Calculated properties

We ran ωB97M-V/C-PCM//B3LYP-D4 on HO₂⁻-mediated Si–H bond oxidation of the SiGe model cluster SiH(GeH₃)(OH)–H in aqueous solution (3 extra explicit H2O, [etchant] = 1 M, multistep oxidation pathway) (remark: this method missed its lab check; probably too high, as this functional overestimates saddles with a long O-O bond) and found that its Gibbs energy at 25 °C of the second activated complex (formation of H–O, scission of Si–H and O–O, transfer of hydrogen) taking the separated reactants as zero is 42.9 kJ/mol.

When acidic In–P hydrolysis (cluster: In(OH)₂(H₂O)-PH₂, model for: InP, etchant: aq. H₃O⁺) (no additional explicit waters, 1 M etchant, hydrolysis path) is calculated with ωB97M-V/SMD//B3LYP-D4 (remark: this method missed its lab check; in ωB97M-V/SMD it lies below a neighboring minimum, so is no barrier from that side; includes the metal's uptake of water; the metal may hold too few waters; with so few waters the separated reactants lie too high, so the etchant seems too reactive), the Gibbs energy at 25 °C of the second transition state, where the indium–phosphorus bond breaks, referenced to infinitely separated reactants is -26.7 kJ/mol.

We ran DLPNO-CCSD(T)/CBS//B3LYP-D4 plus ωB97M-V/SMD solvation on the aqueous cleavage of the Si-O bond of Si(OH)F2-OH by HF2⁻ with NH4⁺ (3 further explicit waters, etchant at 1 mol/L, its parts already together, associative path) (remark: this method missed its lab check; in ωB97M-V/SMD it lies below a neighboring minimum, so is no barrier from that side) and found that its ΔG of TS2 vs. separated reactants (H transfer, 25 °C) is 14.1 kJ/mol.

We ran ωB97M-V/SMD//B3LYP-D4 on the aqueous cleavage of the Si-N bond of Si(OH)3-NHSi(NH2)3 (a cluster model of silicon nitride) by water (helped by H3PO4) (3 further explicit waters, etchant at 1 mol/L, associative path) (remark: this method missed its lab check; in ωB97M-V/SMD it lies below a neighboring minimum, so is no barrier from that side) and found that its ΔG of TS2 vs. separated reactants (H transfer, 25 °C) is 35.6 kJ/mol.

When the aqueous cleavage of the Si-H bond of SiH(GeH3)F-H (a cluster model of SiGe) by OH⁻ (3 further explicit waters, etchant at 1 mol/L, associative path) is calculated with LC-ωPBE-D3(BJ)/SMD//B3LYP-D4 (remark: this method missed its lab check; no saddle was found, so a constrained structure stands in for it), the Gibbs energy at 25 °C of the second transition state, where the silicon–hydrogen bond breaks, referenced to infinitely separated reactants is 25.5 kJ/mol.

When aqueous-phase scission of the germanium–oxygen bond in Ge(OH)₃-OGe(OH)₃ (a molecular model for GeO₂) by the F⁻ ion (no further explicit solvent waters, etchant at 1 M, associative pathway) is calculated with PBE0-D3(BJ)/SMD//B3LYP-D4 (remark: this method missed its lab check; the vibrations don't confirm a saddle; with so few waters the separated reactants lie too high, so the etchant seems too reactive), the Gibbs energy at 25 °C of the second transition state, where the germanium–oxygen bond breaks, referenced to infinitely separated reactants is -20.1 kJ/mol.

We ran ωB97M-V/C-PCM//B3LYP-D4 on In–P oxidation by H₂O₂(aq) in InP modeled as the InCl₂(H₂O)-PH₂ cluster (3 extra explicit H2O, [etchant] = 1 M, multistep oxidation pathway) (remark: this method missed its lab check; includes the metal's uptake of water; the metal may hold too few waters) and found that its ΔG‡ of TS2 (In–O bond making with H transfer, 25 °C) measured from the separated reactants is 60.8 kJ/mol.

We ran LC-ωPBE-D3(BJ)/SMD//B3LYP-D4 on the aqueous cleavage of the Si-O bond of Si(OH)2-O in the ring Si(OH)2O(SiH2O)3 (a cluster model of SiO2) by HF (3 further explicit waters, etchant at 1 mol/L, associative path) (remark: this method missed its lab check; in ωB97M-V/SMD it lies below a neighboring minimum, so is no barrier from that side) and found that its ΔG of TS2 vs. separated reactants (H transfer, 25 °C) is 34.3 kJ/mol.